DFT results

r²SCAN molecular dynamics run on AlN (P63mc, no. 186), recoiling Al atom, wurtzite-type, 192-atom supercell at 0 K, one trajectory with recoil energy 29.7 eV, recoil atom 4-fold coordinated by N, moving away from one bonding partner ~3° off their bond axis, 67° from head-on with a bonding partner, polar angle 72° from c, Al atom 4.2 Å along the launch line and 1.3 Å off it finished: number of vacant Al sites left = 1, number of vacant N sites left = 0.00, number of atoms left out of place (interstitial, shifted or on another element's site) = 2, number of atoms that took a like atom's site = 0.00, final distance of the struck atom from its site = 3.8 Å
harmonic transition-state theory on rev-vdW-DF2 run on the reaction CH3C(C)CHC(C)CH3* → CH3C(C)CH* + CH3CC* on Ru(0001) (remark: this method missed its lab check on barriers) finished: log10 of the forward rate constant in s⁻¹ (200 °C) = -1.6, log10 of the forward rate constant in s⁻¹ (300 °C) = 1.1, log10 of the forward rate constant in s⁻¹ (400 °C) = 2.9, log10 of the backward rate constant in s⁻¹ (300 °C, per site at unit coverages) = 3.5